First-principles data

With DFT-r2SCAN, we obtain for orthorhombic LaO5Ti2 (Pmmn, orthorhombic) a density of 4.84 g/cm³, an energy above competing phases of 62 meV/atom and a cohesive energy of 6.87 eV/atom. With r²SCAN+rVV10, we obtain for GaV3O8 (Cm) a volume of 11.2 Å³ per atom. With DFT-r2SCAN, we obtain for monoclinic Ge4Ta3Tm2 (P21/c, monoclinic) (remark: 4f moments left out) a net moment of 0.00 μB per atom. With DFT-r2SCAN, we obtain for half-Heusler CoGeNb a density of 8.18 g/cm³, an energy above competing phases of -185 meV/atom and a cohesive energy of 5.52 eV/atom. Calculations on hexagonal Ge3Ti4V (P6322, hexagonal) with DFT-r2SCAN yield a largest atomic moment of 0.54 μB, a magnetisation of 0.00 T, a size of the spin polarisation at Fermi level of 0.00 % and a lead of parallel spins over the best other order of -7 meV per magnetic atom. With DFT-r2SCAN, we obtain for orthorhombic B2DyFe2 (1 0 1) (Fddd, orthorhombic) a work function of 3.52 eV. Calculations on LaMg4Ni (P-62m) with DFT-r2SCAN (remark: the magnetic order is undecided) yield a largest atomic moment of 0.26 μB, a magnetisation of 0.05 T, a size of the spin polarisation at Fermi level of 4 % and a lead of parallel spins over the best other order of 2 meV per magnetic atom. With DFT-HSE06, we obtain for MgB2O4 (C2/c) a calculated least direct gap of 9.00 eV.